Computed values

Crystal  Space group  Case  Method  Remark  Result
amorphous InGaZnO4 quenched at 270 K/ps  -  O atom (bonded to 1 In and 2 Ga; to 1 In, 2 Ga and 1 Zn without the defect; 3.32 Å from the defect) at an O vacancy holding one H (charge -1; as H on metal; the missing O was bonded to 1 In, 1 Ga and 2 Zn; nearest metals Ga at 1.9 Å, In at 2.2 Å, Zn at 2.2 Å, Zn at 2.7 Å and Zn at 3.6 Å)  r²SCAN  such values missed their lab check; a learned potential made the glass; it may ionize in a larger cell; metals trap two of the electrons, and in HSE06 such forms are almost never as stable as charge +1  ¹⁷O quadrupole coupling constant (C_Q) 3.57 MHz; η (EFG) 0.23
NbSn2  Fddd, #70  r2SCAN structure, axes a < b < c  r²SCAN  -  ballistic conductance per unit area across the (111) plane 0.367 ×10¹⁵ S/m²
Cl on Sb's site in free-standing monolayer antimonene (buckled honeycomb)  -  -  rev-vdW-DF2  -  charge state with the lowest formation energy at midgap E_F 0.00 e
gas-phase ion-pair formation e⁻ + B(allyl)Cl2 → B(allyl)Cl⁺ + Cl⁻ + e⁻  -  -  CCSD(T)//ωB97X-D3(BJ)  not checked against measurements  thermochemical threshold E_th(0 K) 8.30 eV
the Σ33 (441)[1-10] symmetric tilt grain boundary in rock-salt TiN  -  -  r²SCAN  not checked against measurements  grain boundary energy per unit area 2.322 J/m²; interfacial excess volume per unit area 0.43 Å
Cu2O(100) with bridging OH at an areal density of 5.6/nm², standing in for copper's native oxide  -  reaction Ru(tmm)(CO)3 → Ru(tmm)(CO)2* + CO (Ru(tmm)(CO)3 = tricarbonyl(trimethylenemethane)ruthenium) at a full inhibitor layer of butanethiol (bound by BuSH + OH* → C4H9S* + H2O; 5.6 per nm²), less one molecule per cell,, 1.43 nm² cell, gas at 10 Pa  transition-state theory on optB88-vdW//r²SCAN+rVV10  not checked against measurements; from a constrained structure, not a true saddle; with estimated vibrations  Arrhenius activation energy E_a with the adsorbed state as initial state, T = 250 °C 4.03 eV; common logarithm of the forward reaction rate coefficient (per second, from the adsorbed state) at 250 °C -26.5; log10 of the reaction probability at 250 °C -38.0
amorphous Ga-Zn oxide (Ga:Zn = 1:2)  -  Ga atom (bonded to 4 O at 1.82 to 1.88 Å) (the higher in coupling of 2 such), defect-free, quenched sample 2  r²SCAN with semicore states  such values missed their lab check; a learned potential made the glass  C_Q (e²qQ/h) of ⁷¹Ga 21.0 MHz
WOCl3* → WCl3* + O* on the Si-terminated tetragonal WSi2(112) surface  -  -  rev-vdW-DF2  this method missed its lab check; the surface itself rearranges; the saddle has no imaginary mode on a rigid slab; further bonds break past the saddle  energy barrier for the surface reaction from the adsorbed initial state 0.20 eV
bare Si(001)-(2×1) surface, biaxial strain −1.5%  -  reaction SiH3CH3(g) → SiH2CH3* + H* (dissociative adsorption) at the two atoms of one dimer (bare Si and bare Si), 2.29 nm² cell  r²SCAN+rVV10  not checked against measurements  adsorption energy prior to reaction, negative for binding -0.58 eV; energy of reaction, from isolated reactants to product -2.32 eV
monoclinic (P21/c) Hf0.5Zr0.5O2 with Y on 6.25% of the cation sites and Ta on 6.25% of the cation sites  -  clamped to the polar phase's (001) plane at +2% biaxial strain, in its own lowest orientation, one quasi-random Hf14Zr14Y2Ta2O64 cell  PBEsol  not checked against measurements  tr(ε^S)/3 (static, relative) 19.8; low-frequency clamped dielectric constant normal to the film, long and twofold axes in-plane 22.7; tr(ε_∞)/3 5.12; smallest principal value of ε_r^S (static) 16.5; intermediate principal static dielectric constant at constant strain 20.1; maximum principal static dielectric constant, strain-clamped 22.7
O vacancy near the interface of Hf0.5Zr0.5O2/SiO2 on Si(001)  -  2.8 Å into the amorphous Hf0.5Zr0.5O2 from interface 3, the second interface of SiO2 with Hf0.5Zr0.5O2, at a site bonded to 1 Hf + 3 Zr  TASK  one site in one model; a metastable level in HSE06; the same calculation in HSE06 missed its lab check  trap energy E_T − E_V for the +1/0 transition, referenced to the Si valence band 0.17 eV
clean (111) facet of Cu  -  H2 adsorbed on a full inhibitor layer of butylphosphonic acid (bound by BuPO3H2 → PC4H10O3* + ½ H2; 5.4 per nm²), 1.48 nm² cell  r²SCAN+rVV10  includes a rearrangement of the surface  nearest molecule-to-surface H-H distance 2.66 Å; net Bader charge on the adsorbed molecule 0.00 e
Σ5 (001) twist grain boundary in CsCl-type NiAl  -  -  r²SCAN + Landauer transport  this method missed its lab check on pure metals' clean boundaries  RA product 1.15 fΩ m²; R̄ 53.1 %; Landauer conductance per unit area 0.4619 ×10¹⁵ S/m²
bixbyite yttrium(III) oxide  -  migration of the Si(Y)–V(Y) pair, path: the lowest for long-range travel, charge -2  HSE06  not checked against measurements  activation barrier for hopping 2.84 eV
bare bixbyite In2O3(111)  -  reaction In(hfac)* + Hhfac(g) → In(hfac)2* + H* (on O) at a top In atom (originally bonded to 5 O), 1.78 nm² cell  HSE06-D3(BJ)//r²SCAN+rVV10  not checked against measurements; a state may be metastable  energy change on ligand uptake -1.47 eV
L12 Al3Lu(111) roughened by 0.5 monolayer of its own atoms on random lattice sites  -  mean of 2 samples, 120 Å² surface cell  r²SCAN  not checked against measurements  k∥-conserving fraction of electron reflection 0.40; fraction of electrons undergoing interband reflection 0.40
rutile SnO2  P42/mnm  N on O's site next to interstitial H, charge +1, spin 1/2, about Cs symmetry, nucleus: O with 1 H at 0.98 Å and 3 Sn at 2.16 to 2.24 Å, 2.72 Å from the atom with the most spin  r²SCAN on HSE06 geometries  a lower, rearranged state exists  oxygen-17 quadrupole coupling constant (QCC) -4.87 MHz; atomic spin population (Voronoi partitioning) -0.004 electrons
aqueous-phase scission of the gallium–nitrogen bond in GaCl2(H2O)-NH2 (a molecular model for GaN) by H3PO4  -  3 further explicit waters, etchant at 1 mol/L, a path on which the metal first binds the new group  ωB97M-V/SMD//B3LYP-D4  this method missed its lab check; the metal has fewer neighbors than in many solids, so may react far more easily than its film; the metal may hold too few waters; ωB97M-V's barriers on metals are below measured ones  contribution of the gas-phase electronic energy to Δ‡G at T = 25 °C 72.2 kJ/mol; continuum solvation contribution to ΔG‡ at 25 °C -9.3 kJ/mol; ZPE correction to the activation free energy at 25 °C -5.4 kJ/mol; thermal correction to ΔH‡ at 25 °C (ZPE not included) -1.9 kJ/mol; entropic barrier −TΔS‡ at 25 °C 3.7 kJ/mol
gaseous SiFClBrI  -  name: bromochlorofluoroiodosilane  binary-encounter-Bethe (BEB) theory on Hartree-Fock orbitals with an ωB97M-V threshold  not checked against measurements  total electron ionization cross section at 100 eV 13.7 Å²; total electron ionization cross section at 200 eV 10.6 Å²; total electron ionization cross section at 500 eV 6.09 Å²; total electron ionization cross section at 1000 eV 3.66 Å²
gallium(III) nitride  -  interstitial O atom, charge -1, spin 1/2, about Cs symmetry, nucleus: Ga with 4 N at 1.94 to 2.01 Å and 1 O at 2.11 Å, 1.94 Å from the atom with the most spin, mean of 2 alike  DD-PBE0 on HSE06 geometries  this charge is never the stable one; the isotropic part lacks core polarization  A_iso(⁶⁹Ga) -52.3 MHz; anisotropic part (A∥ − a_iso)/2 of the ⁶⁹Ga hyperfine interaction 2.40 MHz
the gas-phase dissociative ionization e⁻ + GaFBr2 → GaBr2⁺ + F + 2 e⁻  -  -  B2GP-PLYP-D3(BJ)//ωB97X-D3(BJ)  not checked against measurements  thermochemical threshold E_th(0 K) 12.88 eV
amorphous phase of In-Ga-Zn-O with 2:2:1 cation stoichiometry  -  O atom (bonded to 1 In and 2 Ga; to 2 In and 2 Ga without the defect; 2.91 Å from the defect) at interstitial H (charge +1; as a hydroxyl; nearest metals Ga at 2.5 Å, Ga at 2.5 Å, In at 2.6 Å, Ga at 2.7 Å and In at 3.1 Å)  HSE06 on r²SCAN geometries  such values missed their lab check; a learned potential made the glass  ¹⁷O quadrupole coupling constant (C_Q) 5.34 MHz
the gas-phase dissociative ionization e⁻ + C2F5 → C2F4⁺ + F + 2 e⁻  -  parent molecule: pentafluoroethyl radical  ωB97M-V//ωB97X-D3(BJ)  not checked against measurements  thermochemical threshold E_th(0 K) 12.88 eV
SiH2I2 surface species on an MoSi2(112) slab (tetragonal, Si-terminated)  -  -  r²SCAN+rVV10//rev-vdW-DF2  the same calculation in rev-vdW-DF2 missed its lab check on binding energies  Gibbs adsorption energy within the harmonic approximation at 200 °C and 10 Pa 0.64 eV; Gibbs adsorption energy within the harmonic approximation at 300 °C and 10 Pa 0.89 eV; Gibbs adsorption energy within the harmonic approximation at 400 °C and 10 Pa 1.15 eV